Computed values

| crystal | symmetry | system | functional | remark | result |
|---|---|---|---|---|---|
| Ga<sub>6</sub>CrTi<sub>11</sub> | #189 | - | DFT (r2SCAN) | - | cell volume per atom 16.2 Å^3/atom |
| NaTiHF<sub>6</sub> | #2 | - | DFT (r2SCAN) | - | calculated energy band gap 4.97 eV |
| orthorhombic perovskite TcSrO<sub>3</sub> | #62 | - | DFT (r2SCAN) | - | magnetic moment 0.00 μB/atom |
| FeMnLaS<sub>4</sub> | #74 | - | DFT (r2SCAN) | - | ΔE<sub>f</sub> -1.26 eV per atom |
| Fe<sub>5</sub>B<sub>3</sub> | #140 | - | DFT (r2SCAN) | - | bulk modulus K 228 GPa |
| TcTa<sub>2</sub>K<sub>3</sub>O<sub>8</sub>F | #63 | - | DFT (r2SCAN) | - | ΔE<sub>f</sub> -2.64 eV per atom |
| XeBr2 | Cmmm | - | r²SCAN+rVV10 | - | calculated minimum direct energy gap 0.14 eV |
| Ba3SrLa4V8O24 | P4/mmm | - | DFT (r2SCAN) | - | cell volume per atom 11.9 Å^3/atom |
| In<sub>2</sub>GdO<sub>4</sub> | #185 | - | DFT (r2SCAN) | - | calculated energy band gap 1.91 eV |
| Be<sub>3</sub>(BO<sub>3</sub>)(CO<sub>3</sub>)(OH) | #1 | - | hybrid DFT (HSE06) | - | ΔE<sub>f</sub> -2.25 eV per atom |
| PtSi<sub>2</sub>O<sub>6</sub> | #2 | - | r²SCAN+rVV10 | - | calculated minimum direct energy gap 2.17 eV |
| (201) SnNbTi<sub>2</sub> surface | #131 | - | DFT (r2SCAN) | - | E<sub>surf</sub> 1.79 J/m^2 |
| ZnCuMnP<sub>2</sub> | #10 | - | r²SCAN+rVV10 | - | largest atomic magnetic moment 4.04 μB; magnetic polarization J 0.63 T; magnitude of the spin polarisation P at the Fermi energy 69 %; ferromagnetic stabilization energy relative to the lowest competing magnetic order 41 meV per magnetic atom |
| Cu2Al2O5 | P2/c | - | DFT (r2SCAN) | - | largest atomic magnetic moment 0.62 μB; magnetic polarization J 0.00 T; ferromagnetic stabilization energy relative to the lowest competing magnetic order -32 meV per magnetic atom |
| VMg<sub>2</sub>O<sub>3</sub> | #72 | - | r²SCAN+U | - | largest atomic magnetic moment 2.17 μB; magnetic polarization J 0.00 T; ferromagnetic stabilization energy relative to the lowest competing magnetic order -212 meV per magnetic atom |
| Cr2Nb5O4 | I4/mmm | - | DFT (r2SCAN) | - | magnetic moment 0.07 μB/atom |
| LiMn2In | Fm-3m | double counting: fixed, bands: r2scan, kelvin: 600 | r²SCAN+DMFT at 600 K with a fixed double counting, paramagnetic | - | band gap of the paramagnetic state from DMFT 0.0 eV; largest screened local moment along one axis from paramagnetic DMFT 3.68 μB; largest single-axis instantaneous local moment from dynamical mean-field theory 3.79 μB |
| VCrCoCaSe<sub>6</sub> | #1 | - | DFT (r2SCAN) | - | cell volume per atom 21.5 Å^3/atom |
| Ba<sub>2</sub>Tl<sub>2</sub>GeSe<sub>5</sub> | #2 | - | DFT (r2SCAN) | - | ΔE<sub>f</sub> -1.25 eV per atom |
| ScCaCCl | #186 | - | DFT (r2SCAN) | - | calculated energy band gap 1.57 eV |
| antiperovskite AlCe<sub>3</sub>N | - | - | DFT (r2SCAN) | the magnetic order is undecided | largest atomic magnetic moment 0.77 μB; magnetic polarization J 0.26 T; magnitude of the spin polarisation P at the Fermi energy 58 %; ferromagnetic stabilization energy relative to the lowest competing magnetic order -0.2 meV per magnetic atom |
| ZrSrBaO<sub>4</sub> | #12 | - | DFT (r2SCAN) | - | cell volume per atom 16.2 Å^3/atom |
| LaSe<sub>2</sub> | #129 | - | r²SCAN+rVV10 | - | cell volume per atom 25.6 Å^3/atom |
| Sr7Sc6ZrO18 | R-3 | - | DFT (r2SCAN) | - | ΔE<sub>f</sub> -3.45 eV per atom |